First-principles data

formula; symmetry; case; functional; remark; result; measured
lanthanum scandium zirconium nitride (La2ScZrN4); P-3m1; -; r2SCAN; -; volume 14.4 Å³ per atom; -
Rh4Sb3Te5; R3; -; r2SCAN; -; "density 8.71 g/cm³; energy above competing phases 15 meV/atom; cohesive energy 3.92 eV/atom; states at Fermi level 0.38 per eV per atom"; -
lanthanum ruthenium tungsten oxide (La4RuW5O24); P1; -; HSE06; -; formation energy -2.50 eV per atom; -
NO2; P21; -; r2SCAN+rVV10; -; formation energy -0.16 eV per atom; -
anti-Ruddlesden-Popper Sr4Sb2O(001) slab; I4/mmm; -; r2SCAN; -; ionization potential 3.46 eV; -
Al2CTe(110) slab; I-42d; -; r2SCAN; -; surface energy 1.15 J/m²; -
PtGe2O6; P42/mnm; -; r2SCAN; -; formation energy -1.42 eV per atom; -
magnesium zinc gallium selenide (Mg17Zn5Ga2Se24); Pm; -; r2SCAN; -; net magnetic moment 0.00 μB per atom; -
Zr-Cu-Cd compound ZrCu2Cd; Fm-3m; -; r2SCAN; -; formation energy -0.17 eV per atom; -
Cs2Pt3Ge3; Cmcm; (010) surface; r2SCAN; perhaps lowered by a distortion; surface energy 0.21 J/m²; -
Hg2(BF4)F3; C2/m; -; HSE06+D3; -; net magnetic moment 0.00 μB per atom; -
silver rhenium telluride (AgReTe4); P21/c; (001) slab; r2SCAN+rVV10; -; work function 4.67 eV; -
potassium copper antimonide (KCu2Sb); P-3m1; -; vdW-DF3-opt2; -; "barrier to sliding 0.30 meV/Å²; barrier to sliding, at the harder gap if there are two 0.30 meV/Å²"; -
Ca3GdCuPd11O16; Cm; -; r2SCAN; -; "density 7.66 g/cm³; energy above competing phases 12 meV/atom; cohesive energy 4.66 eV/atom; states at Fermi level 0.13 per eV per atom"; -
Ca5Ga2; C2/c; interstitial N; r2SCAN; -; change of the cell's net moment with one N atom added 2.71 μB; -
magnesium palladium silicide (Mg3Pd20Si6); I4/mmm; -; r2SCAN; -; volume 15.5 Å³ per atom; -
Ru3Ge4As3; Im-3m; (211) surface; RPBE; -; adsorption energy of H by RPBE 0.04 eV; -
Pt2Hf7N6; P63/mmc; -; r2SCAN; -; volume 14.1 Å³ per atom; -
Cs2InIrTe2Se2; R-3m; -; r2SCAN+rVV10; -; volume 30.3 Å³ per atom; -
sodium vanadium selenide (Na3VSe4); I-42d; -; r2SCAN+rVV10; -; calculated band gap 1.22 eV; -
CsDyMgSe3; Cmcm; -; r2SCAN+rVV10; -; formation energy -1.84 eV per atom; -
CaNd2Os3Si9; I4mm; -; r2SCAN; -; "shear modulus 59 GPa; Young's modulus 152 GPa"; -
Bi4SeS2; R-3m; -; r2SCAN+rVV10; -; "shear modulus 18 GPa; Young's modulus 46 GPa"; -
Hf-W compound HfW8; I4/mmm; -; r2SCAN; -; bulk modulus 285 GPa; -
Zr3GaC2; P63/mmc; -; r2SCAN; -; formation energy -0.92 eV per atom; -
silver telluride (Ag2Te); P212121; -; HSE06; -; calculated least direct gap 0.52 eV; -
Hf8In4N5; P-3m1; -; r2SCAN; -; bulk modulus 159 GPa; -
scandium selenide (Sc2Se); P4/nmm; -; a learned potential, on a structure that the potential relaxed and DFT didn't; -; "volume by a learned potential, on a structure that it relaxed and DFT didn't 21.73 Å³ per atom; formation energy by a learned potential, on a structure that it relaxed and DFT didn't -1.181 eV per atom; energy above rivals by a learned potential, on a structure that it relaxed and DFT didn't 29 meV per atom"; -
ordered SnSe0.5S1.5; R-3m; -; r2SCAN+rVV10; -; "density 4.74 g/cm³; energy above competing phases 6 meV/atom; cohesive energy 3.64 eV/atom"; -
TlInBr3; P21/c; -; r2SCAN+rVV10; -; calculated band gap 3.07 eV; -
Hf2Ni3Si5; Ibam; dilute As solute; r2SCAN; -; "heat of solution of As 1.04 eV; heat of solution of As at saturation 1.58 eV; change of volume by one atom of As 3.6 Å³; excess of the heat at saturation over that from the element 0.54 eV"; -
tungsten boride (WB); I41/amd; -; r2SCAN; -; "density 11.10 g/cm³; energy above competing phases 1214 meV/atom; cohesive energy 6.24 eV/atom; states at Fermi level 0.47 per eV per atom"; "WB (tetragonal, I41/amd): cohesive energy 7.73 eV per atom (atomization energy from thermochemical data at 298 K); WB (α, tetragonal, I41/amd): density 16 g/cm³ (theoretical density)"